DFT results

| crystal | symmetry | system | functional | result |
|---|---|---|---|---|
| CsRb$_3$AuSb | Cmcm | element: Cs | PBEsol, harmonic | lowest optical phonon at Γ (negative if imaginary) by PBEsol 17 cm⁻¹; highest phonon at Γ without the LO shift by PBEsol 100 cm⁻¹; lowest phonon among the waves that double the cell (negative if imaginary) by PBEsol -7 cm⁻¹; top of the phonon spectrum by PBEsol 108 cm⁻¹ |
| ScRh2Sn | Fm-3m | - | PBEsol, harmonic | lowest optical phonon at Γ (negative if imaginary) by PBEsol 127 cm⁻¹; highest phonon at Γ without the LO shift by PBEsol 240 cm⁻¹; lowest phonon among the waves that double the cell (negative if imaginary) by PBEsol 90 cm⁻¹; most imaginary phonon (negative, or 0 if there is none) by PBEsol 0 cm⁻¹; top of the phonon spectrum by PBEsol 266 cm⁻¹; mean phonon frequency by PBEsol 157 cm⁻¹ |
| Sc$_2$Se$_3$ | R$\bar{3}$ | - | PBEsol, harmonic | lowest optical phonon at Γ (negative if imaginary) by PBEsol 91 cm⁻¹; highest phonon at Γ without the LO shift by PBEsol 312 cm⁻¹; lowest phonon among the waves that double the cell (negative if imaginary) by PBEsol 48 cm⁻¹; most imaginary phonon (negative, or 0 if there is none) by PBEsol 0 cm⁻¹; top of the phonon spectrum by PBEsol 313 cm⁻¹; mean phonon frequency by PBEsol 162 cm⁻¹ |
| ScAuAl | P$\bar{6}$2m | element: Au | PBEsol, harmonic | lowest optical phonon at Γ (negative if imaginary) by PBEsol 90 cm⁻¹; highest phonon at Γ without the LO shift by PBEsol 312 cm⁻¹; lowest phonon among the waves that double the cell (negative if imaginary) by PBEsol -37 cm⁻¹; most imaginary phonon (negative, or 0 if there is none) by PBEsol -37 cm⁻¹; top of the phonon spectrum by PBEsol 312 cm⁻¹ |